{"formula": "BrISn", "sg": "P3m1", "xc": "LDA", "calculated E_gap [eV]": 1.61}